DFT results

Si (Fd-3m) with V on 3.12% of the Si sites (1.5×10²¹ cm⁻³), periodic array of neutral dopants, at the undoped r2SCAN lattice, no spin-orbit coupling by r2SCAN (remark: not checked against measurements; its carriers are neither clearly free nor bound; the valence band edge is ill-defined) -> mean energy of the minority-spin V d level in the valence band (above the valence band edge) -0.31 eV, bottom of the minority-spin V d level in the valence band (above the valence band edge) -0.73 eV, top of the minority-spin V d level in the valence band (above the valence band edge) 0.01 eV, filling of the minority-spin V d level in the valence band 67 %, share on V of the minority-spin V d level in the valence band 29 %